First-principles data

| Formula | Symmetry | System | Theory | Remark | Result |
|---|---|---|---|---|---|
| bare NiAl(110) | - | Cl atom (bonded to W, and to Ni of the surface) of intact adsorbed WCl6, coverage 1.08 per nm² | r2SCAN ΔSCF on r2SCAN+rVV10 geometries | its lab check passed, but had no case like this; partly dissociated, with a bond stretched by over 18%; may be in another magnetic state; at best metastable, as a reacted form is lower | core-level Cl 2p3/2 binding energy (from the Fermi level, calibrated to one measured line) 198.82 eV |
| 4H-SiC(0001):OH (1 OH per top Si) | - | band of the torsion of OH bonded to Si (mixed with the motion of the slab's own bonds; 3 modes per cell) at the reacting site before the step O-H* + HfCl4 → O-HfCl3* + HCl, computational cell 1.0 nm² in area | DFT-PBEsol | not checked against measurements; an idealized termination; less sure, as it couples to atoms that were held | infrared intensity (per cell, field normal to the surface) 0.1 km/mol |
| F-43m SiGe host with oxygen incorporated at 3.12% of the germanium lattice positions (7.3×10²⁰ cm⁻³) | - | ordered alloy, periodic array of neutral dopants, at the undoped r2SCAN lattice, site symmetry mm2, no spin-orbit coupling | LAK on r2SCAN geometries | not checked against measurements | energy of the conduction valley at L relative to the band edge (undoped host) 0.451 eV; change on doping in the energy of the conduction valley at L relative to the band edge 0.101 eV |
| ZrHfO4 | Pc, No. 7 | Au substituting for Hf (Au_{Hf}), M_tot = 1 μ_B at q = -2, M_tot = 0 μ_B at q = -3 | HSE06 + one-dimensional multiphonon theory | it has rearranged away from the named sites; one vibration describes it poorly; depends on where the coupling is taken; such values missed their lab check badly, and real capture can be far faster | direct multiphonon capture cross-section at 300 K (electron capture at charge -2) 2.1e-21 cm²; direct multiphonon capture cross-section at 150 K (electron capture at charge -2) 9.9e-23 cm²; direct multiphonon capture cross-section at 450 K (electron capture at charge -2) 1.5e-20 cm²; direct multiphonon capture coefficient at 300 K (electron capture at charge -2) 1.9e-14 cm³/s; activation energy of the capture cross-section near 300 K (electron capture at charge -2) 0.12 eV |
| TaC | Fm-3m | Ir migration by the vacancy mechanism, on C's site, paired with a vacancy of C | PBEsol on r2SCAN geometries | not checked against measurements; activation energies built on it missed their lab check | migration barrier (in all three dimensions) 2.94 eV; top of the highest hop in which the guest moves (above the lowest guest-vacancy pair) 2.17 eV |
| the aqueous cleavage of the Al-O bond of Al(OH)2(H2O)-OAl(OH)2(H2O) (a cluster model of Al2O3) by H2PO4⁻ | - | 3 further explicit waters, etchant at 1 mol/L, a path on which the metal first binds the new group | ωB97M-V/C-PCM//B3LYP-D4 | this method missed its lab check; includes the metal's uptake of water; the metal may hold too few waters; forms with a further bridge, which can be much lower, were left out | Gibbs energy of the reactant complex relative to the separated reactants (25 °C) -33.2 kJ/mol; Gibbs energy of the first transition state relative to the separated reactants (Al-O forms and H transfer, 25 °C) -35.2 kJ/mol; Gibbs energy of the intermediate relative to the separated reactants (with the bond whole and a new group other than water on the metal, 25 °C) -74.0 kJ/mol; Gibbs energy of the second transition state relative to the separated reactants (Al-O breaks, 25 °C) -38.5 kJ/mol; Gibbs energy of the product complex relative to the separated reactants (25 °C) -58.0 kJ/mol |
| C2H5 adsorbed on Ru(0001) precovered with 1.3 dmbd per nm² | - | 1.59 nm² cell, dmbd: 2,3-dimethylbutadiene | r2SCAN+rVV10//rev-vdW-DF2 | the same calculation in rev-vdW-DF2 missed its lab check on clean surfaces; the clean surface's cell may differ in width | change in adsorption energy from the clean surface (positive if weaker) 0.20 eV |
| bilayer of HfSSe (Se-Hf-S from the bottom) on HfSSe (S-Hf-Se from the bottom) in AbC AcB stacking | - | atomic planes listed from the bottom, A/B/C for anions and a/b/c for cations | HSE06 on r2SCAN+rVV10 geometries | not checked against measurements | calculated band gap 1.47 eV |
| W vacancy at the Si-terminated WSi2(112) surface (C11b structure) | - | most stable of the surface-atom displacements tried in the original surface cell | DFT-r2SCAN | not checked against measurements; its lowest form is Si vacancy plus W vacancy plus Si adatom; a lower path may exist; may depend on the cell's size; this form of the face wouldn't be stable in equilibrium | Vineyard attempt frequency (along [11-1]) 93 THz; magnitude of the saddle's imaginary frequency (along [11-1]) 2.2 THz |
| GaN | - | Li–B defect pair (Li_{Ga}–B_{Ga}), M_tot = 1 μ_B at q = -1, M_tot = 0 μ_B at q = -2 | HISS + one-dimensional multiphonon theory with HSE06 coupling | from an extrapolated curve; other routes probably dominate; such values missed their lab check badly, and real capture can be far faster | direct multiphonon capture cross-section at 300 K (hole capture at charge -2) 4.1e-15 cm² |
| CoSi2 | Fm-3m | cleavage through a sheet of F on Si sites in the (111) plane, fluorite-type structure, 2.05 F per nm² or 1 per 4 primitive cells of the plane, neutral cell, cut between atomic planes 1.53 Å apart, with Si outermost on both sides | r2SCAN+rVV10 on r2SCAN geometries | not checked against measurements | change in the relaxed work of separation per F atom (its segregation energy from the crystal to the new surface, negative if it embrittles) -1.86 eV; relative change in the relaxed work of separation (from the pure crystal's) -15.8 %; relaxed work of separation (both faces together) 3.23 J/m² |
| the gas-phase protolysis GaH2F + H2 → GaH3 + HF | - | - | transition-state theory with Eckart tunneling on PW6B95-D3(BJ)//ωB97X-D3(BJ) | the same calculation in ωB97M-V missed its lab check on rates | log10 of the rate constant in cm³ molecule⁻¹ s⁻¹ (100 °C, high-pressure limit) -26.3; log10 of the rate constant in cm³ molecule⁻¹ s⁻¹ (200 °C, high-pressure limit) -23.3; log10 of the rate constant in cm³ molecule⁻¹ s⁻¹ (300 °C, high-pressure limit) -21.3; log10 of the rate constant in cm³ molecule⁻¹ s⁻¹ (400 °C, high-pressure limit) -19.9 |
| Ca_Zn at the 180° (21-30) domain wall in wurtzite ZnO | - | IDB*, kink density 1 per 2.5 cells, wall displacement via kink migration, charge 0, wall coverage one defect per 89 Å² | LDA on r2SCAN+rVV10 geometries | not checked against measurements | barrier for the wall to step through the defect (easier direction) 0.390 eV; barrier for the wall to step through the defect (harder direction) 0.394 eV; highest overall climb for the wall to pass the defect (easier direction) 0.639 eV; highest overall climb for the wall to pass the defect (harder direction) 0.693 eV; barrier for the same area of wall without the defect 0.524 eV |
| amorphous In-Ga oxide (In:Ga = 2:1) | - | In atom (with a share of the trapped electrons; neighbours O at 2.18, 2.24 and 2.31 Å; nearest metal Ga at 3.09 Å; 2.82 Å from the defect) at interstitial H (charge -1; as a hydroxyl; nearest metals Ga at 2.3 Å, In at 2.4 Å, In at 2.5 Å, In at 2.7 Å and In at 2.8 Å) | DFT-r2SCAN | such values missed their lab check, which had only other elements; a learned potential made the glass; it may ionize in a larger cell; metals trap two of the electrons, and in HSE06 such forms are almost never as stable as charge +1 | quadrupole coupling C_Q of ¹¹⁵In -312 MHz; field-gradient asymmetry η 0.36 |
| combined attack of HF and H3O⁺ on a SiH2(GeH3)-GeH3 cluster representing SiGe with Si–Ge bond rupture in aqueous medium | - | 3 additional explicit water molecules, 1 M preassociated etchant, associative pathway | LC-ωPBE-D3(BJ)/SMD//B3LYP-D4 | this method missed its lab check; ωB97M-V's barriers for Ge and SiGe are far above those from measured etch rates | Gibbs energy barrier at 25 °C (largest rise from the reactants or any minimum reached first) 153.3 kJ/mol; log10 of the Eyring rate per bond in s⁻¹ (25 °C, 1 mol/L of preassociated etchant) -14.1 |
| reactant complex of the gas-phase protolysis TaHCp2(OH)2 + H2O → TaCp2(OH)3 + H2 | - | multiplicity: singlet | ωB97X-D3(BJ) | - | Ta-H distance (bond that the reaction breaks) 1.76 Å; Ta-H Mayer bond order (bond that the reaction breaks) 0.91; H-O distance (bond that the reaction breaks) 0.99 Å; H-O Mayer bond order (bond that the reaction breaks) 0.94; Ta-O distance (bond that the reaction forms) 3.84 Å; Ta-O Mayer bond order (bond that the reaction forms) 0.00 |
| ZrO2(-111) (monoclinic, clean surface) | - | S atom (in F3S; bonded to 3 F, and to O of the surface) of reacted SF4 (split into F3S (on O and Zr) and F (on Zr)), surface concentration Γ = 0.75 nm⁻² | PBEsol ΔSCF on r2SCAN+rVV10 geometries | not checked against measurements; other products may be lower; less sure, as electrons probably drifted into a level that the hole pulls down | core-level S 2p3/2 binding-energy shift (relative to S bonded to 4 F in gaseous SF4) -2.96 eV |
| Ti substituting for Cu at the Σ5 (310)[001] symmetric tilt grain boundary in fcc Cu | - | one Ti atom per 0.20 nm² of boundary, pulled along its normal at 0 K with the lateral lattice held, 40-site bicrystal 3.6 Å across at its narrowest with boundaries 12 Å apart, strain counted from the clean bicrystal's length | DFT-r2SCAN | - | distance between the Cu-Ti neighbours that the load stretches most (at 0% strain) 2.91 Å; radius of the largest void, to the nearest nucleus (at 0% strain) 2.0 Å |
| Ti5Si3 | P6_3/mcm, No. 193 | Bi diffusion via vacancies, occupying the Ti lattice site, associated with a missing Ti atom | optB86b-vdW on r2SCAN geometries | not checked against measurements | solute-vacancy binding energy (positive if they attract) 0.40 eV |
| amorphous oxide of In and Ga in the atomic ratio 1:2 | - | O atom (bonded to 2 In and 2 Ga; 3.95 Å from the defect) at interstitial H (charge -1; as a hydroxyl; nearest metals Ga at 2.4 Å, In at 2.6 Å, Ga at 2.7 Å, Ga at 2.8 Å and Ga at 3.1 Å) | DFT-r2SCAN | not checked against measurements; a learned potential made the glass; metals trap two of the electrons, and in HSE06 such forms are almost never as stable as charge +1; includes a lasting rearrangement of the glass; without the cell's charged background, about 0.2 eV higher per unit of positive charge; with the core hole its sign may differ | initial-state O 1s binding-energy shift (relative to its element's mean in the defect-free film) -0.63 eV; initial-state O 1s binding-energy shift (relative to the same atom without the defect) -0.07 eV |
| adsorbate-free GaP(001) in the 2×4 mixed-dimer structure | - | reaction Ga(C2H5)3(g) → Ga(C2H5)2* + C2H5* (dissociative adsorption; Ga(C2H5)2 goes to the P atom and C2H5 to the Ga atom) at the two atoms of one dimer (bare Ga and bare P), slab model with a 2.36 nm² lateral cell | transition-state theory on ωB97M-V//r2SCAN+rVV10 | r2SCAN+rVV10 missed its lab check on barriers | log10 of the rate constant of crossing the barrier in s⁻¹ (from the adsorbed state, 400 °C) 9.3; log10 of the rate constant of crossing the barrier in s⁻¹ (from the adsorbed state, 550 °C) 10.0; log10 of the rate constant of crossing the barrier in s⁻¹ (from the adsorbed state, 700 °C) 10.5 |
| O-vacancy defect near the Al2O3–In0.5Ga0.5As(001) (cation-terminated) interface | - | 5.8 Å into the amorphous Al2O3 from interface 1, the upper cation-terminated (001) face of In0.5Ga0.5As against Al2O3, total charge 0, reaction: the O vacancy + H2 → 2 H on its cations | r2SCAN+rVV10 | one path at one site in one model; the H2 is bound to the site; not checked against measurements | energy of the initial state relative to the neutral site alone and H2 in the gas 0.83 eV; energy of the transition state relative to the neutral site alone and H2 in the gas 0.87 eV; energy of the final state relative to the neutral site alone and H2 in the gas -1.11 eV |
| amorphous ZrO2 on amorphous Al2O3 | - | O atom (bonded to 3 Zr at 1.99 to 2.12 Å; 2.6 Å from the defect's centre; 1.5 Å into the amorphous ZrO2 from the interface) at an O vacancy (charge +2; 1.9 Å into the amorphous ZrO2 from the interface) in a stack | DFT-HSE06 | one small model of the interface; includes a wider rearrangement of the stack; atoms move off their sites; the defect has rebonded away from its first site | intrinsic-atomic-orbital (IAO) charge of O (ground state) -0.76 e |
| polar orthorhombic (Pca21) HfO2 with Al on 12.5% of the cation sites and compensating vacancies on 3.12% of the O sites | - | (001) film at -2% biaxial strain, one quasi-random Hf28Al4O62 cell, uniform polarization reversal with the polar and spacer layers swapping roles | DFT-r2SCAN | not checked against measurements; a more distorted form of the stress-free polar phase is lower | switching barrier 17.6 meV per formula unit; energy of the reversed state relative to the start, with the dopants left in place -25.7 meV per formula unit; spontaneous polarization (half the charge switched along c) 34.2 μC/cm² |
| amorphous oxide of Ga and Zn in the atomic ratio 1:5 | - | O atom (bonded to 1 Ga and 2 Zn; 2.10 Å from the defect) at interstitial H (charge -1; as a hydroxyl; nearest metals Zn at 2.3 Å, Zn at 2.5 Å, Zn at 2.8 Å, Zn at 3.0 Å and Zn at 3.4 Å) | DFT-r2SCAN | such values missed their lab check; a learned potential made the glass; metals trap two of the electrons, and in HSE06 such forms are almost never as stable as charge +1; includes a lasting rearrangement of the glass | quadrupole coupling C_Q of ¹⁷O 4.67 MHz; field-gradient asymmetry η 0.87 |
| H interstitial in amorphous In-Al-Zn-O (In:Al:Zn = 3:1:2) | - | 154-atom model no. 6 | HISS + transition-state theory with r2SCAN prefactors | a learned potential made the glass; the activation energy is too high, to judge by measurements on In-Ga-Zn oxides | log10 of the defect's diffusivity in cm²/s (charge +1, at 100 °C) -16.4; log10 of the defect's diffusivity in cm²/s (charge +1, at 200 °C) -13.3; log10 of the defect's diffusivity in cm²/s (charge +1, at 300 °C) -11.2; log10 of the defect's diffusivity in cm²/s (charge +1, at 400 °C) -9.8 |
| an adatom of Pt on free-standing monolayer 1T-SnSe2 | - | - | r2SCAN+rVV10 | the adatom has sunk in, nearly as a split interstitial; not checked against measurements | formation energy when neutral (from fcc Pt) 0.69 eV |
| gaseous Hf(OMe)4(NMe3) | - | name: tetramethoxo(trimethylamine)hafnium | binary-encounter-Bethe (BEB) theory on Hartree-Fock orbitals with an ωB97M-V threshold | not checked against measurements | peak total electron-impact ionization cross section 32.1 Å²; electron energy at the peak of the ionization cross section 82 eV |
| one Re atom on free-standing monolayer 1H-MoS2 with Re in place of one Mo | - | - | RPBE on r2SCAN+rVV10 geometries | the same calculation in r2SCAN+rVV10 missed its lab check | energy relative to the free atom (at the transition state for passing through) -0.11 eV; energy relative to an adatom on the pristine sheet (at the transition state for passing through) 0.86 eV |
| gaseous IrH(C2H5)I(CO)3 | - | - | ωB97X-D3(BJ) | - | dipole moment 3.84 D |
| polar orthorhombic HfO2 | Pca2_1, No. 29 | H–Sc defect pair (H_{i}–Sc_{Hf}), charge -1, spin 1/2, about C1 symmetry, nucleus: H with 1 O at 1.03 Å, 2 Hf at 2.32 to 2.57 Å and 1 Sc at 2.39 Å, part of the defect and with the most spin | r2SCAN on HSE06 geometries | this charge is never the stable one; the electron may be partly the host's own | isotropic ¹H hyperfine coupling a 31.3 MHz; axial ¹H hyperfine coupling b (A∥ = a + 2b) 21.7 MHz; net spin on the atom (in its Voronoi cell) 0.249 electrons |
| reaction Sc(Me-amd)Cp2* → Sc(cyclo[CCHCHCHCH])(Me-amd)(Cp)* + H* on Al/Sc-terminated Al3Sc(111) precovered with 2.0 (Cp) per nm² | - | 2.03 nm² cell, Me-amd: N,N'-dimethylacetamidinate | optB88-vdW//rev-vdW-DF2 | the same calculation in rev-vdW-DF2 missed its lab check on clean surfaces' barriers | activation barrier from the adsorbed reactant 1.26 eV |